{"compound": "amorphous 1:3:6 indium-gallium-zinc oxide", "system": "Zn atom (bonded to 4 O; 2.91 Å from the defect) at an O vacancy holding one H (charge +1; as H on metal; the missing O was bonded to 1 Ga and 3 Zn; nearest metals Zn at 1.8 Å, Zn at 1.8 Å, Zn at 2.7 Å, Zn at 2.9 Å and Ga at 2.9 Å)", "method": "r2SCAN", "remark": "not checked against measurements; a learned potential made the glass; includes a lasting rearrangement of the glass; without the cell's charged background, about 0.2 eV higher per unit of positive charge; with the core hole its sign may differ", "initial-state Zn 1s binding-energy shift (relative to its element's mean in the defect-free film) [eV]": -0.29, "initial-state Zn 1s binding-energy shift (relative to the same atom without the defect) [eV]": 0.01}
{"compound": "amorphous Ga-Zn-O with Ga:Zn = 1:2", "system": "Zn atom (bonded to 4 O; 3.53 Å from the defect) at interstitial H (charge -1; as H on metal; nearest metals Ga at 1.5 Å, Ga at 2.6 Å, Zn at 2.9 Å, Zn at 3.0 Å and Ga at 3.1 Å)", "method": "r2SCAN", "remark": "not checked against measurements; a learned potential made the glass; usually not the lowest form at this charge; includes a lasting rearrangement of the glass; without the cell's charged background, about 0.2 eV higher per unit of positive charge; with the core hole its sign may differ", "initial-state Zn 1s binding-energy shift (relative to its element's mean in the defect-free film) [eV]": -0.06, "initial-state Zn 1s binding-energy shift (relative to the same atom without the defect) [eV]": -0.15}